Simulation summary

| crystal | symmetry | functional | remark | ΔE_mix vs. Cm In4Ga2P3As3 and Cm In4B2P3As3 [meV/atom] |
|---|---|---|---|---|
| As3 B1 Ga1 In4 P3 | Cm | WC | doubtful: it includes the strain energy of another functional's geometry | 7.747 |